First-principles data

According to PBEsol+D3, Ba2InGa3O8 (space group R-3m) (remark: doubtful: it includes the strain energy of another functional's geometry) has an alloy formation enthalpy from the Fd-3m parent compounds BaIn2O4 and BaGa2O4 of -2.054 meV/atom.